DFT results

Q: What does r²SCAN+rVV10 give for a single Pt adatom on a WSe₂ monolayer?
A: The nearest-neighbor Se distance at the saddle point of the minimum-barrier hop is 2.42 Å, the elevation above the unadsorbed surface's outermost atom at the activated state of the easiest hop is 1.64 Å, the Bader charge at the transition state of the lowest-barrier hop is -0.10 e and the adatom spin moment magnitude (Hirshfeld) at the lowest-barrier hopping saddle point is 0.00 Bohr magnetons.